Formula, Case, Functional, Remark, Shift in adsorption energy vs. the clean surface (positive if weaker) [eV]
RuO4 on NH/Ru(0001) at a precoverage of 5.9 NH/nm², 1.02 nm² cell, optB88-vdW//rev-vdW-DF2, the same calculation in rev-vdW-DF2 missed its lab check on clean surfaces; an adsorbed state may be short-lived; it may split as it lands; a ligand has nearly left the adsorbed molecule, 0.67
Zn(C2H5)2 adsorbed on Mo(110) precovered with 8.0 Cl per nm², 1.12 nm² cell, rev-vdW-DF2, "this method missed its lab check on clean surfaces; the layer rearranges into a higher form than its reference, and a lower one may exist; an adsorbed state may be short-lived; it may split as it lands", 1.14